{"formula": "CdSn2ZnO4", "sg": "P4mm", "case": "under an applied pressure of 6 GPa", "xc": "PBE+D3(BJ)", "mean electron mass [m_e]": 0.53}